Computed values

* ordered MgAl₀.₅Ga₁.₅O₄ (space group R-3m): HSE softest optical mode frequency at q = 0 (negative if unstable) 139.7 1/cm
* Pb₃Ge₃S₂Se₂Te₂ (space group Cm): optB86b-vdW theoretical band-gap energy 0.69 eV